Compound, Case, Theory, Remark, Result
bare W(110), "reaction Hf(NMe2)4 → Hf(NMe2)3* + NMe2* (Hf(NMe2)4 = tetrakis(dimethylamido)hafnium) at a full inhibitor layer of tris(dimethylamino)(methyl)silane (bound by SiMe(NMe2)3 → SiC5H15N2* + C2H6N*; 1.3 per nm²), 1.48 nm² cell, gas at 10 Pa", transition-state theory on rev-vdW-DF2//r²SCAN+rVV10, "not checked against measurements; the inhibitors move aside, over an unknown barrier; with estimated vibrations", log10 of the rate constant of the reaction from the adsorbed state in s⁻¹ (250 °C) -19.2
amorphous HfO2 film surface with an areal OH density of 6.7/nm², "reaction [C6H6N]* + GaMe3 → Me* + [C6H6N]GaMe2 (GaMe3 = trimethylgallium) at a full inhibitor layer of aniline (bound by aniline + OH* → C6H6N* + H2O; 4.2 per nm²), less one molecule per cell,, 1.19 nm² cell, gas at 10 Pa", transition-state theory on optB88-vdW//r²SCAN+rVV10, "not checked against measurements; from a constrained structure, not a true saddle; one patch of a glass that a learned potential made; the products lie above the transition state; with estimated vibrations", log10 of the rate constant of the reaction from the adsorbed state in s⁻¹ (250 °C) -2.4
bare copper(111), "reaction [C5H7O2]* + Ru(chd)(CO)3 → [C5H7O2]Ru(chd)(CO)2* + CO (Ru(chd)(CO)3 = tricarbonyl(1,3-cyclohexadiene)ruthenium) at a full inhibitor layer of acetylacetone (enol) (bound by Hacac → C5H7O2* + ½ H2; 2.7 per nm²), 1.48 nm² cell, gas at 10 Pa", transition-state theory on rev-vdW-DF2//r²SCAN+rVV10, "not checked against measurements; a structure isn't fully relaxed; from a constrained structure, not a true saddle; with estimated vibrations", log10 of the rate constant of the reaction from the adsorbed state in s⁻¹ (250 °C) -4.7
amorphous SiO2 with 4.1 OH per nm², "reaction O-[C5H10F3Si]* + Ru(EtCp)2 → O-Ru(EtCp)* + [C5H10F3Si]EtCp (Ru(EtCp)2 = bis(ethylcyclopentadienyl)ruthenium) at a full inhibitor layer of (dimethylamino)dimethyl(3,3,3-trifluoropropyl)silane (bound by SiMe2(C2H4CF3)(NMe2) + H* → SiC5H10F3* + C2H7N; 2.1 per nm²), less one molecule per cell,, 1.45 nm² cell, gas at 10 Pa", transition-state theory on ωB97M-V//r²SCAN+rVV10, not checked against measurements; a higher saddle may lie on the way; an unconfirmed saddle; one patch of a glass that a learned potential made; the slab has a lower form; with estimated vibrations, log10 of the rate constant of the reaction from the adsorbed state in s⁻¹ (250 °C) -28.4
clean (100) surface of TiN, "reaction MoO2Cl2 → MoO2Cl* + Cl* at a full inhibitor layer of methanesulfonic acid (bound by MeSO3H → CH3SO3* + ½ H2; 5.6 per nm²), 1.78 nm² cell, gas at 10 Pa", transition-state theory on optB88-vdW//r²SCAN+rVV10, "not checked against measurements; from a constrained structure, not a true saddle; its electronic state is in doubt; with estimated vibrations", log10 of the rate constant of the reaction from the adsorbed state in s⁻¹ (400 °C) -26.7